Task: estimate the r2SCAN+rVV10 result for an AgAlTeS(11-1) slab (space group Cc) (S termination above Al and, on the other side, Ag termination above S).
Answer: mean surface energy 0.56 J/m² and mean tensile surface stress averaged over directions -0.5 N/m

Task: estimate the r2SCAN result for an Ag2CuPS4(001) slab (space group I-4) (Ag (out of AgCu) termination above 2 S and, on the other side, Cu (out of AgCu) termination above 2 S).
Answer: mean surface energy 0.32 J/m² and mean tensile surface stress averaged over directions 0.1 N/m

Task: estimate the r2SCAN result for a SrZn5(0001) slab (space group P6/mmm) (3 Zn termination above SrZn2 and, on the other side, SrZn2 termination above 3 Zn).
Answer: mean surface energy 1.10 J/m² and mean tensile surface stress averaged over directions 1.3 N/m

Task: estimate the r2SCAN result for a Nb3VS6(10-11) slab (space group P6_322) (S termination above S, Nb, S and V and, on the other side, Nb termination above S, S, Nb, S, S, Nb, S, S, Nb, S and V).
Answer: mean surface energy 1.57 J/m² and mean tensile surface stress averaged over directions 0.5 N/m

Q: What does r2SCAN give for a LaPdCu(10-10) slab (space group P-6m2) (Cu termination above La and, on the other side, Pd termination above La)?
A: The mean surface energy is 1.31 J/m² and the mean tensile surface stress averaged over directions is 1.4 N/m.

Task: estimate the r2SCAN result for a Sr6Cr2RuO12(110) slab (space group C2/m) (O termination above Sr, O, CrO, O, Sr, O, Sr, O and RuO and, on the other side, Sr termination above O, CrO, O, Sr, O, Sr, O and RuO).
Answer: mean surface energy 1.10 J/m² and mean tensile surface stress averaged over directions 0.4 N/m

Q: What does r2SCAN give for the (001) surface of Zn5TeSe4 (space group I-4m2) (ending in half a plane of Zn over Se, Zn, Se, Zn, Se, Zn and Se and, on the other side, ending in half a plane of Zn over Te)?
A: The mean surface energy is 0.54 J/m² and the mean tensile surface stress averaged over directions is -0.3 N/m.

Q: What does r2SCAN give for a CaLa3O4Se3(100) slab (space group Amm2) (LaO termination above Se and, on the other side, LaOSe termination above LaO)?
A: The mean surface energy is 0.67 J/m² and the mean tensile surface stress averaged over directions is 0.8 N/m.